Simulation summary

orthorhombic Ho₃Te₂(013) slab (Pnma) | DFT-r2SCAN | surface energy σ: 0.8 J/m2
orthorhombic GaV₃N(001) slab (Cmcm) | DFT-r2SCAN | surface energy σ: 2.1 J/m2
La3RhO6 (R-3), (21-31) surface | DFT-r2SCAN (remark: may be polar) | surface energy σ: 1.0 J/m2
Zr5Sb3P (P63/mcm), (10-11) surface | DFT-r2SCAN | surface energy σ: 1.2 J/m2
tetragonal BiAl₂As(110) slab (I-42d) | r2SCAN+rVV10 | surface energy σ: 0.7 J/m2
TlY3N2 (P63/mmc), (10-12) surface | DFT-r2SCAN | surface energy σ: 1.2 J/m2
anilite Cu₇S₄(101) slab | DFT-r2SCAN | surface energy σ: 0.3 J/m2
La2Ni2Ag (Cmmm), (041) surface, no spin | r2SCAN+rVV10 | surface energy σ: 1.1 J/m2
rhombohedral GaNi₁₆Ca₂(0001) slab (R3m) | DFT-r2SCAN | surface energy σ: 1.9 J/m2
rhombohedral ZnCdLi₂P₂(01-15) slab (R3m) | DFT-r2SCAN | surface energy σ: 0.6 J/m2
BiSc6Se3 (P21/m), (100) surface | DFT-r2SCAN | surface energy σ: 0.9 J/m2
tetragonal BeCo₂(105) slab (I4/mmm) | DFT-r2SCAN | surface energy σ: 2.7 J/m2
orthorhombic Pt₂ErSi(201) slab (Pnma) | DFT-r2SCAN | surface energy σ: 1.5 J/m2
monoclinic Mn₃WB₄(100) slab (Pm) | DFT-r2SCAN | surface energy σ: 2.8 J/m2
monoclinic ordered Ta₀.₅Nb₀.₅S₂(010) slab (Pm) | r2SCAN+rVV10 | surface energy σ: 1.4 J/m2
hexagonal La₅Si₃O₁₃(0001) slab (P6₃/m) | DFT-r2SCAN | surface energy σ: 0.8 J/m2
monoclinic TiPb₃O₅(001) slab (P2₁) | DFT-r2SCAN | surface energy σ: 0.4 J/m2
orthorhombic Ni₄B₃(302) slab (Pnma), ISPIN = 1 | DFT-PBEsol | surface energy σ: 2.6 J/m2
B2 GaRh(210) slab | DFT-r2SCAN | surface energy σ: 1.5 J/m2
triclinic V₂PdO₆(011) slab (P-1) | DFT-r2SCAN | surface energy σ: 0.7 J/m2
Co5SiB2 (I4/mcm), (114) surface | DFT-r2SCAN | surface energy σ: 2.4 J/m2
Fe5Sn (C2/m), (101) surface | DFT-r2SCAN | surface energy σ: 1.9 J/m2
Li3Sr2Ge5 (Ibam), (211) surface | DFT-r2SCAN | surface energy σ: 0.6 J/m2
monoclinic Ga₂BaAs₂(20-1) slab (P2₁/c) | DFT-r2SCAN | surface energy σ: 0.6 J/m2
CeIrZn2 (Cmcm), (130) surface | DFT-r2SCAN | surface energy σ: 1.4 J/m2
tetragonal Cd₃AgSc₄(110) slab (P4/mmm) | DFT-r2SCAN | surface energy σ: 1.2 J/m2
BaPb7Ti12O32 (Cm), (11-2) surface | r2SCAN+rVV10 | surface energy σ: 0.7 J/m2
orthorhombic V₄SiC₂(131) slab (Cmcm) | DFT-r2SCAN | surface energy σ: 2.4 J/m2
Bi2SbTe3 (P-3m1), (0001) surface | r2SCAN+rVV10 | surface energy σ: 0.2 J/m2
trigonal GaInSeS(0001) slab (P-3m1) | r2SCAN+rVV10 | surface energy σ: 0.1 J/m2
tetragonal BiZnBaAs(101) slab (I4/mmm) | DFT-r2SCAN | surface energy σ: 0.5 J/m2
Y2Sc3Rh2 (C2/c), (110) surface | DFT-r2SCAN | surface energy σ: 1.2 J/m2